First-principles data

PBEsol+DMFT run on CrP (I41md, no. 109) finished: maximum long-time d-shell magnetic moment in the paramagnetic phase = 0.347 μ_B, largest instantaneous d-shell moment m_inst = 1.885 μ_B, QP mass enhancement = 1.349
PBEsol+DMFT run on RuMo3N4 (P-6m2, no. 187) finished: maximum long-time d-shell magnetic moment in the paramagnetic phase = 0.250 μ_B, largest instantaneous d-shell moment m_inst = 1.682 μ_B
PBEsol+DMFT run on TiCl2 (C2/m, no. 12), nanosheet, 1-layer finished: maximum long-time d-shell magnetic moment in the paramagnetic phase = 0.159 μ_B, largest instantaneous d-shell moment m_inst = 1.556 μ_B
PBEsol+DMFT run on CuLi6B4O10 (#1), neutral copper on the boron site (site 2 of 4), 42-atom supercell (remark: doubtful: the result may have an error that comes from the set-up or the analysis) finished: maximum long-time d-shell magnetic moment in the paramagnetic phase = 0.826 μ_B, largest instantaneous d-shell moment m_inst = 0.921 μ_B